Computed values

We ran DFT-PBEsol on TlScO2 (Ima2) and found that its mean electron effective mass is 0.54 m_e.
We ran SCAN+rVV10 on tetragonal Ga$_{2}$TeSe$_{4}$ (I4/m) (+2% [001] uniaxial strain, lateral dimensions fixed) and found that its mean electron effective mass is 0.23 m_e.
We ran PBEsol+D3(BJ) on monoclinic H$_{3}$PSe$_{4}$ (Cm) (remark: doubtful) and found that its mean electron effective mass is 1.28 m_e.
We ran DFT (r2SCAN) on orthorhombic Sr$_{2}$MgSe$_{3}$ (Immm) (remark: doubtful) and found that its mean electron effective mass is 0.40 m_e.
When H8TiAs2F6 (P-3m1) is calculated with rev-vdW-DF2 (remark: doubtful), the mean electron effective mass is 6.27 m_e.
We ran hybrid DFT (HSE06) on trigonal AgGaS$_{2}$ (P3m1) (uniaxially strained by -3% along [11$\bar{2}$0]) (remark: doubtful: the cells may differ in a second way, such as a distortion that only some of them made, so their differences needn't come from the stated change) and found that its mean electron effective mass is 0.17 m_e.
We ran DFT-PBEsol on monoclinic BaKBiTe$_{3}$ (P2$_{1}$/m) (same cell size and shape as BaAgBiTe$_{3}$) and found that its mean electron effective mass is 0.11 m_e.
We ran optB88-vdW on tetragonal Ba$_{3}$In$_{2}$O$_{6}$ (I4/mmm) (uniaxially strained by +0.75% along [100]) and found that its mean electron effective mass is 0.30 m_e.
We ran DFT (r2SCAN) on hexagonal KCoO$_{2}$ (P6$_{3}$/mmc) and found that its mean electron effective mass is 1.44 m_e.
When trigonal Ga$_{3}$B$_{3}$As$_{4}$P$_{2}$ (P3m1) is calculated with DFT (r2SCAN), the mean electron effective mass is 0.26 m_e.
When rhombohedral ScIn$_{2}$BN$_{4}$ (R3m) is calculated with hybrid DFT (HSE06), the mean electron effective mass is 0.17 m_e.
When InRhF6 (R-3) is calculated with mBEEF, the mean electron effective mass is 1.82 m_e.
When C12H24N2S2 (P-1) is calculated with HSE06+D3(BJ), the mean electron effective mass is 3.15 m_e.
We ran DFT-PBEsol on tetragonal Pb$_{2}$SeS (P$\bar{4}$m2) (remark: doubtful: the gap is so narrow that the bands may be inverted) and found that its mean electron effective mass is 0.44 m_e.
We ran rVV10 on orthorhombic CS$_{2}$ (Cmce) (remark: doubtful) and found that its mean electron effective mass is 0.91 m_e.
When monoclinic C$_{2}$H$_{6}$Zn (P2$_{1}$/c) (at 6 GPa) is calculated with mTASK, the mean electron effective mass is 0.79 m_e.
We ran rVV10 on monoclinic C$_{2}$H$_{6}$Hg (P2$_{1}$/c) (under +3.38% shear between [001] and [010]) and found that its mean electron effective mass is 0.79 m_e.
When monoclinic C$_{2}$H$_{6}$Se$_{6}$ (P2$_{1}$/c) (uniaxially strained by -1.5% along [010]) is calculated with r²SCAN+D3(BJ), the mean electron effective mass is 1.40 m_e.
We ran DFT-PBEsol on Mg2CdS2Te (Cmc21) (+3% biaxial strain in the (001) plane) and found that its mean electron effective mass is 0.19 m_e.
We ran DFT (LDA) on rhombohedral Sr$_{3}$Bi$_{2}$O$_{8}$ (R$\bar{3}$m) and found that its mean electron effective mass is 0.28 m_e.
We ran LMBJ on orthorhombic NaSr$_{2}$Pb$_{2}$B$_{3}$N$_{6}$ (Fmmm) and found that its mean electron effective mass is 0.48 m_e.
When orthorhombic Mg$_{8}$SeTe$_{7}$ (Fmm2) (ε$_{biax}$ = +1.5% in the (100) plane, all other strains zero) is calculated with TASK, the mean electron effective mass is 0.32 m_e.
We ran N12 on monoclinic C$_{6}$FI$_{2}$N$_{3}$O$_{6}$ (C2) (remark: doubtful) and found that its mean electron effective mass is 3.98 m_e.
We ran DFT (LDA) on rhombohedral PbZnTe$_{2}$ (R3m) (ε$_{biax}$ = +2% in the (0001) plane, all other strains zero) and found that its mean electron effective mass is 0.29 m_e.